We ran HSE06@PBE on InGaSe2 (P63mc) and found that its calculated band gap is 1.06 eV.
We ran DFT (PBE) on a sheet of Ge2AsP and found that its calculated band gap is 1.52 eV.
We ran HSEsol on Ba₂SrCaTi₄O₁₂ (Imm2) and found that its calculated band gap is 3.40 eV.
We ran GLLB-SC on diphosphorus trisulfide (P1̄) and found that its calculated band gap is 2.90 eV.
We ran r2SCAN meta-GGA on the (010) surface plane of MgSc₂GeO₆ (P2₁/c) (slab thickness = 10.6 Å) and found that its calculated band gap is 3.62 eV.
When HgZn₇Se₈ (Pm) is calculated with GLLB-SC, the calculated band gap is 1.40 eV.
We ran DFT (PBE) on the (001) surface of BaPtAs (P213) (13.6 Å film) and found that its calculated band gap is 0.00 eV.
We ran r2SCAN+D3(BJ) on RbKSeBr₃Cl₃ (R3m) and found that its calculated band gap is 2.23 eV.